{"formula": "initially bare Ru(0001), then modified (added Cl: 1.3 per nm²)", "case": "recoil ejection of RuCl from the surface, kick along the outward normal to the group fragment of 1 Ru and 1 Cl as a whole with ligands that it shared with its neighbours, which has 9 Ru-Ru and 2 Cl-Ru bonds to the surface and whose Ru lies 1.95 Å below the highest atom, 0.76 nm² cell at 0 K, one trajectory after a recoil of 8.844 eV", "xc": "r2SCAN molecular dynamics", "kinetic energy of the fragment of 1 Ru and 1 Cl along the normal (at 15.64 fs) [eV]": 7.61, "kinetic energy of the fragment of 1 Ru and 1 Cl along the normal (at 32.31 fs) [eV]": 6.15, "kinetic energy of the fragment of 1 Ru and 1 Cl along the normal (at 50.37 fs) [eV]": 4.80, "kinetic energy of the fragment of 1 Ru and 1 Cl along the normal (at 71.49 fs) [eV]": 3.46, "kinetic energy of the fragment of 1 Ru and 1 Cl along the normal (at 94.24 fs) [eV]": 2.35, "kinetic energy of the fragment of 1 Ru and 1 Cl along the normal (at 124.44 fs) [eV]": 1.35}